Computed values

We ran LAK on r²SCAN geometries on a Zn atom (bonded to 4 O at 1.94 to 2.10 Å) (the lower in coupling of 2 such) in InGaZnO4 in a low-density amorphous state at 5.24 g/cm³ (defect-free, quenched sample 6) (remark: such values missed their lab check; a learned potential made the glass; the sign means little, as η is near 1) and found that its ⁶⁷Zn NMR quadrupolar coupling parameter C_Q is 17.6 MHz.